| crystal | space group | theory | cohesive energy per unit volume from diffusion Monte Carlo [eV/Å³] |
|---|---|---|---|
| painite (CaAl9ZrO18B) | - | derived from r²SCAN and from diffusion Monte Carlo on cohesion (with LDA's fixed nodes) | 0.706 |
| Zr2MgO5 | Cmcm | derived from r²SCAN and from diffusion Monte Carlo on cohesion (with LDA's fixed nodes) | 0.515 |